Calculated properties

Compound, Symmetry, Case, Functional, Remark, Result
amorphous In-Ga-Zn oxide (In:Ga:Zn = 1:4:1), -, "O atom (bonded to 3 Ga and 1 Zn; 3.71 Å from the defect) at an O vacancy holding one H (charge -1; as H on metal; the missing O was bonded to 1 In, 1 Ga and 2 Zn; nearest metals Zn at 1.9 Å, Zn at 2.0 Å, Ga at 2.2 Å, In at 2.2 Å and Ga at 3.4 Å)", LAK on r2SCAN geometries, "such values missed their lab check; a learned potential made the glass; metals trap two of the electrons, and in HSE06 such forms are almost never as stable as charge +1; includes a lasting rearrangement of the glass", ¹⁷O QCC (C_Q) 4.22 MHz
O2* → 2 O* on Me-amd-precovered Ru(10-15) (2.4 Me-amd nm⁻²), -, "1.69 nm² cell, Me-amd: N,N'-dimethylacetamidinate", optB88-vdW//rev-vdW-DF2, the same calculation in rev-vdW-DF2 missed its lab check on clean surfaces' barriers; any barrier to entering the layer is left out, E_TS − E(gas-phase reactant) -2.37 eV
"loss of one Cl atom from adsorbed MoO2Cl2 to the Mo(110) surface, leaving MoO2Cl* and Cl*, at a C2H5 precoverage of 3.6 per nm²", -, surface cell area 1.12 nm², RPBE//rev-vdW-DF2, "the layer rearranges into a higher form than its reference, and a lower one may exist; it may split as it lands; no saddle, and the path may rise further", "activation energy along the proposed path, from the adsorbed reactant 0.24 eV"
vapor-phase BCl3 addition to MoOCl3 producing Mo(BCl2O)Cl4, -, -, CCSD(T)//ωB97X-D3(BJ), "not checked against measurements; its basis overbinds saddles with such heavy atoms, so the barrier is probably too low", "enthalpy of TS 1 of 2 at 298 K relative to the separated reactants, doublet surface 2.8 kJ/mol"
GaN (space group P63mc) doped with 2.7×10²¹ cm⁻³ Ca (6.25% of the Ga sublattice), -, "without spin-orbit coupling, periodic arrangement of neutral dopant atoms, undoped bulk r2SCAN cell dimensions", HSE06 on r2SCAN geometries, not checked against measurements, calculated host E_g without dopants 3.199 eV
Ir(hfac)(CO)2 adsorbed on Ir(211) precovered with 7.7 NH per nm², -, "1.82 nm² cell, hfac: hexafluoroacetylacetonate", optB88-vdW//rev-vdW-DF2, the same calculation in rev-vdW-DF2 missed its lab check on clean surfaces; an adsorbed state may be short-lived; it may split as it lands; it binds differently on the clean surface, ΔΔE_ads vs. clean surface (positive = weaker binding) 2.37 eV
bixbyite indium(III) oxide, Ia-3, "defect pair of substitutional Mg on the In site and substitutional Si on the In site, charge 0, C1 symmetry, local vibrational mode: the 5th highest of 6 found about its light atoms, mostly of atoms other than the defect's Si and Mg, in a phonon gap", r2SCAN, the structure may be metastable in r2SCAN; further local modes may be missing; may lie within the host's longitudinal optical band, "normalised kinetic energy distribution (KED) weight of the O atom contributing more to the mode out of 2 nearby 0.26; modal KE fraction (nearby O, lower value of 2) 0.09; fraction of the mode's kinetic energy localized on the defect's Mg atom 0.06; normalized kinetic energy distribution (KED) weight in the mode for a neighboring O atom 2.14 Å away from the defect's Mg 0.05; normalized kinetic energy distribution (KED) weight in the mode for a neighboring O atom 1.70 Å away from the defect's Si 0.04; normalized kinetic energy distribution (KED) weight in the mode for a neighboring O atom 1.67 Å away from the defect's Si 0.04"
[Mn(C2H3O2)(H2O)5]²⁺ dissolved in water, -, "octahedral, quintet, ligand bound by 1 carboxyl O; ligand, in any protonation state: acetate", ωB97M-V/SMD//B3LYP-D4 with no outer waters, -, Wiberg bond index (WBI) for Mn–O(carboxyl) 0.57; lowest Mn–O(H2O) WBI 0.17; highest WBI among the Mn–H2O bonds 0.37